Computed values

AlInAs2 on Al3GaAs2Sb2 at −2% strain, cation first was studied in our DFT code (LDA) (remark: positive if it keeps its carrier in the second material), where its valence band offset equals 0.282 eV and its offset between the conduction band minima equals -0.0160 eV.

Within our DFT code (r²SCAN), MgCdSe2 on In2PAs at +0.5% strain, anion first (remark: positive if it keeps its carrier in the second material) is found to have a valence band offset of 0.671 eV and an offset between the conduction band minima of 0.830 eV.

Within VASP (PBE), cation-initiated MgZnCd₂Se₄ on GaInAs₂ under +1.1% strain (remark: positive if it keeps its carrier in the second material) is found to have a valence band offset of 1.29 eV.

Within our DFT code (r²SCAN), cation-initiated MgZn₂CdSe₄ on Ga₃InAs₄ under +1% strain (remark: positive if it keeps its carrier in the second material) is found to have a valence band offset of 1.36 eV and an offset between the conduction band minima of 0.0811 eV.

Within VASP (LAK), cation-initiated GaInP₂ on GaAs under +0.9% strain (remark: positive if it keeps its carrier in the second material) is found to have a valence band offset of 0.386 eV and an offset between the conduction band minima of 0.212 eV.

MgZn3Se4 on Ga2In2PAs3 at +0% strain, cation first was studied in our DFT code (PBE) (remark: positive if it keeps its carrier in the second material), where its valence band offset equals 1.21 eV and its offset between the conduction band minima equals 0.0912 eV.

Ge7Sn on Ge at +0.7% strain was studied in HSE06 with PBE spin-orbit shift and PBE potential alignment (remark: positive if it keeps its carrier in the second material), where its valence band offset equals -0.158 eV and its offset between the conduction band minima equals -0.272 eV.

Within our DFT code (LDA), cation-initiated AlInAs₂ on AlIn₃As₄ under +0.25% strain (remark: positive if it keeps its carrier in the second material) is found to have a valence band offset of -0.0368 eV and an offset between the conduction band minima of 0.321 eV.